DFT results

OFR2 run on NiPtSi2 (Pmn21) finished: mean atomic volume = 13.5 Å3/atom
GGA-PBEsol run on Mg2Zn2Al (P4/mbm) finished: formation energy per atom = -0.04 eV atom⁻¹
r²SCAN run on PdZn5 (No. 189), v_{Zn} (q = 0) center (next to 2 Pd and 10 Zn), cell size N_atoms = 36 finished: avg. 1NN radial relaxation around the defect (+ outward, − inward) = -0.046 Å, largest displacement of a host atom = 0.090 Å
r²SCAN run on CdZn2Te3 (No. 8) finished: lattice parameter a = 7.674 Å, unit-cell parameter b = 13.27 Å, c-axis lattice parameter = 4.409 Å
PET-OMAD-S (machine-learned potential) run on Ta2VC2 (R-3m) finished: mean atomic volume = 11.7 Å3/atom
HSE06 run on GdY2Zn6Al6 (No. 69) finished: density of states within about 0.4 eV of the Fermi energy = 0.224 states/eV per atom, spin polarization near the Fermi level = -2.75 %, largest atomic spin magnetic moment = 7.173 μ_B, excess enthalpy over a mechanical mixture of I4/mmm YZn2Al2 and I4/mmm GdZn2Al2 = 0.047 meV atom⁻¹
GGA-PBEsol run on Hf2RuAu6 (No. 12), (100) surface plane, 12.0 Å thick finished: density of states within about 0.2 eV of the Fermi energy = 0.469 states/eV per atom
PET-MAD-S 1.6 (machine-learned potential) run on Sc4ZnS2 (No. 11), Cl_{S} center, sublattice concentration 1/8 finished: substitutional energy = 1.47 eV
r²SCAN+rVV10 run on MoNi7 (No. 225), v_{Mo} (q = 0) center, Ni-rich case, periodic cell with 32 atoms finished: formation energy = 0.97 eV
GGA-PBEsol run on RuRhPt2Al4 (P4mm), neutral Al vacancy (next to 8 Pt), 32-atom cell, from the pure elements finished: formation energy = 1.49 eV
GGA-PBEsol run on Sn2Ge6SeTe7 (No. 1), Bi_{Te} center (site 3 of 7), sublattice concentration 1/14 finished: lattice parameter a = 4.175 Å, unit-cell parameter b = 7.477 Å, c-axis lattice parameter = 13.95 Å, average bond length at the dopant site (6 nearest neighbors) = 2.999 Å, ΔV_atom/V_atom = -0.524 %
GGA-PBEsol run on BaAu5 (No. 191), (10-10) surface plane, 8.0 Å thick finished: E_surf = 1.13 J/m2
BEEF-vdW run on MnNi3 (No. 139), (100) surface plane, 5.2 Å thick (remark: not the ground state) finished: WF = 4.87 eV
r²SCAN run on TiCu6GeSe8 (No. 119) finished: lattice parameter a = 7.829 Å, c-axis lattice parameter = 11.10 Å
LDA run on Tl2CdGeSe4 (No. 121), (001) surface plane, 16.7 Å thick (remark: doubtful) finished: WF = 5.51 eV
r²SCAN-L run on SrGa6 (No. 123) finished: density of states within about 0.4 eV of the Fermi energy = 0.289 states/eV per atom
r²SCAN+D3(BJ)-ATM run on B-Ta2O5 (C2/c), Na substituting for Ta, 1 in 8 (remark: doubtful) finished: calculated largest Eg near the Fermi energy = 2.356 eV; vs observed: undoped Ta2O5 (phase not stated): band gap = 4.0 eV
HSE06 run on Sn2Ge3Si7 (Cm), Ga substituting for Ge (next to 2 Ge and 2 Si), 1 in 9 (remark: doubtful: it includes the strain energy of another functional's geometry) finished: substitutional energy = 0.47 eV
HSE06+D3(BJ) run on AlGa3TeSeS2 (Cm) (remark: doubtful: it includes the strain energy of another functional's geometry) finished: excess enthalpy over a mechanical mixture of Cm Ga4TeSeS2 and Cm Al4TeSeS2 = -23.47 meV atom⁻¹
HSE06 run on Ba4InO (I41/a), (001) surface, 9.0 Å film finished: density of states within about 0.2 eV of the Fermi energy = 0.870 states/eV per atom
r²SCAN run on In5Sn2Bi4 (No. 10), v_{Sn} (q = 0) center, cell size N_atoms = 33 (remark: doubtful) finished: density of states within about 0.4 eV of the Fermi energy = 0.459 states/eV per atom
r²SCAN+D4 run on BaAl2S4 (No. 97) finished: mean atomic volume = 25.3 Å3/atom
GGA-PBEsol run on Ti3VC3 (No. 63) finished: bulk modulus = 221 GPa
HSE06 run on RuKO4 (I41/a, No. 88), Rb substituting for K, 1 in 4 (remark: doubtful: it includes the strain energy of another functional's geometry) finished: substitutional energy = 0.02 eV
r²SCAN+D3(BJ) run on Hf2S3Se (No. 156), As_{S} center (site 1 of 6), As doping level: 4.17% (remark: doubtful: the moment doesn't fit the electron count, so bands are partly filled on this k-mesh) finished: cell spin magnetic moment = 0.556 μ_B, largest atomic spin magnetic moment = 0.172 μ_B
MACE-MPA-0 (machine-learned potential) run on Ta5WSn2 (P-4m2) finished: bulk modulus = 210 GPa
HISS run on Hg3Zn2SeTe4 (No. 44), (010) surface plane, 8.9 Å thick finished: conduction band minimum below the vacuum level = 3.90 eV
r²SCAN run on MoIr4Cu3Al4 (C2) finished: lattice parameter a = 8.155 Å, unit-cell parameter b = 4.643 Å, c-axis lattice parameter = 8.708 Å, ρ_calc = 11.73 g cm⁻³, avg. NN distance rNN = 2.541 Å, conventional unit cell angle β = 92.38 °
vdW-DF-C09 run on Pd3Bi3Sb (R-3), As substituting for Bi, 1 in 12 (remark: doubtful: it includes the strain energy of another functional's geometry) finished: substitutional energy = 0.32 eV
MACE-MPA-0+D3(BJ) (machine-learned potential) run on Ca3MgO12 (No. 5) finished: formation energy per atom = -1.60 eV atom⁻¹
vdW-DF-C09 run on Mg3Cd3S2Se4 (No. 156), Hg_{Cd} center (next to 3 S and 1 Se), sublattice concentration 1/12 (remark: doubtful: it includes the strain energy of another functional's geometry) finished: substitutional energy = 0.57 eV
r²SCAN+D3(BJ) run on AgSe2O5 (No. 2), v_{Se} (q = 0) center (site 2 of 2), cell size N_atoms = 32 finished: cell spin magnetic moment = 0.011 μ_B, largest atomic spin magnetic moment = 0.541 μ_B